First-principles data

- tungsten boride W3B2 (space group Cmmm): r²SCAN volume 12 Å³/atom
- CaAcTeI3(201) surface (space group P2_1/m): r²SCAN+rVV10 (remark: perhaps lowered by a distortion) surface energy 0.3 J/m2
- GaAl3O6 (space group Pna21): r²SCAN formation energy -3.0 eV/atom
- barium bismuth oxide BaBi2O6 (space group P-31m): HSE calculated band gap 2.9 eV [measured: optical gap = 2.6 eV (diffuse reflectance)]
- ZnTe containing 10^19.1 P atoms/cm³, grown at 1000 °C and anion richness 0.4 (0 = anion-poor, 1 = anion-rich): r²SCAN (remark: in holes, at the solubility limit) log10 of the doping limit per cm³ 20.26
- thallium platinum selenide Tl2PtSe4 (space group I4/m): vdW-DF-cx magnetic moment 0.0 μB/atom
- yttrium manganese silicide YMn2Si2 (space group I4/mmm), (001) surface: PET-MAD, on structures that it relaxed and DFT didn't (remark: on the Y side of (001), nearest to Si) barrier to splitting gaseous N2 by a learned potential, which relaxed the structures 0.01 eV, barrier to splitting adsorbed N2 by a learned potential, which relaxed the structures 0.87 eV, transition-state energy for splitting N2 by a learned potential, which relaxed the structures 0.01 eV, energy of N2's fragments side by side by a learned potential, which relaxed the structures 0.01 eV
- cubic antiperovskite Ca3SiO(110) surface: r²SCAN ionization potential 1.8 eV